Simulation summary

According to r2SCAN+rVV10, trigonal GeSb4Se7 (P-3m1) has a compression modulus of 38 GPa.

According to r2SCAN+U+rVV10, α-MoCl5 (C2/m) has a net magnetic moment μ of 0.17 Bohr magnetons per atom.